Simulation summary

Compound  Space group  System  Method  Remark  Axial hyperfine parameter b of ⁹¹Zr (defined by A∥ = a + 2b) [MHz]
monoclinic ZrO2  P21/c  Y_{Zr}–F_{O} center, charge -1, spin 1/2, on the O site with 3 Zr at a mean 2.09 Å, about C1 symmetry, nucleus: Zr with 7 O at 2.05 to 2.29 Å, 5.71 Å from the atom with the most spin  DD-PBE0 on HSE06 geometries  hardly checked against measurements for such a metal; the orbital term is left out, and may be large; the isotropic part lacks core polarization  0.47